Computed values

Crystal & Case & Method & Remark & Result \\
\hline
bare GaN(10-10) & ordered monolayer of the alcohol C18H38O (R-OH → RO* + H*, R = octadecyl, H* on a surface anion) & rev-vdW-DF2 & not checked against measurements; a small difference, which magnifies errors & reaction energy per added molecule (on going from 2.43 to 3.04 per nm², negative if favourable) -4.2 eV; reaction energy per added molecule (on going from 3.04 to 4.06 per nm², negative if favourable) -4.1 eV \\
adsorbate-free rutile-type SnO2(110) & ordered monolayer of the phosphonic acid C6H6F9O3P (R-PO(OH)2 → RPO3H* + H*, R = 1H,1H,2H,2H-perfluorohexyl, H* on a surface anion) & r2SCAN+rVV10 on rev-vdW-DF2 geometries & not checked against measurements; sensitive to the slab's thickness; a small difference, which magnifies errors; at one density or more, a proton has passed between the heads, so the equation gives their average form; at one density or more, protons moved, so the layer isn't quite the equation's product & reaction energy per added molecule (on going from 2.33 to 3.11 per nm², negative if favourable) -2.2 eV \\
adsorbate-free rutile-type TiO2(110) & ordered monolayer of the alcohol C10H5F17O (R-OH → RO* + H*, R = 1H,1H,2H,2H-perfluorodecyl, H* on a surface anion) & BEEF-vdW on rev-vdW-DF2 geometries & not checked against measurements; sensitive to the slab's thickness; a small difference, which magnifies errors; at one density or more, protons moved, so the layer isn't quite the equation's product & reaction energy per added molecule (on going from 2.61 to 3.49 per nm², negative if favourable) -2.0 eV \\
bare CoSi2(111), ending in a Si-Co-Si trilayer & ordered monolayer of the phosphonic acid C4H11O3P (R-PO(OH)2 → RPO3H* + ½ H2, R = butyl) & BEEF-vdW on rev-vdW-DF2 geometries & not checked against measurements; a small difference, which magnifies errors; at one density or more, a packing that reacted further is lower, so the layer may not last; at one density or more, a proton has passed between the heads, so the equation gives their average form; at one density or more, includes a rearrangement of the surface & reaction energy per added molecule (on going from 3.28 to 4.10 per nm², negative if favourable) -2.1 eV \\